DFT results

## RuTi (space group Pm-3m), dissolved Be, rich limits set by the pure elements or spontaneous vacancies, ignoring other compounds
optB86b-vdW on r2SCAN geometries results
remark: the same calculation in r2SCAN missed its lab check; this route is in doubt
equilibrium activation energy of diffusion by Ru vacancies, from its most stable site (Ru-rich): 8.59 eV
equilibrium activation energy of diffusion by Ru vacancies, from its most stable site (Ti-rich): 4.90 eV

## cubic intermetallic RuAl (space group Pm-3m), Zr impurity, rich limits from the elemental reference phases or the onset of spontaneous vacancy formation, neglecting secondary compound phases
RPBE on r2SCAN geometries results
remark: the same calculation in r2SCAN missed its lab check; this route is in doubt
equilibrium activation energy of diffusion by Ru vacancies, from its most stable site (Ru-rich): 5.32 eV
equilibrium activation energy of diffusion by Al vacancies, from its most stable site (Ru-rich): 5.15 eV
equilibrium activation energy of diffusion by Ru vacancies, from its most stable site (Al-rich): 2.34 eV
equilibrium activation energy of diffusion by Al vacancies, from its most stable site (Al-rich): 7.25 eV